Q: What does r²SCAN+DMFT at 600 K with no U on the anions give for IrYO4 (P21/c) (remark: as a metal, which may be false)?
A: The light transmittance τ_v (10 nm film, DMFT) is 64.3 % and the E_g from paramagnetic DMFT optics is 0.0 eV.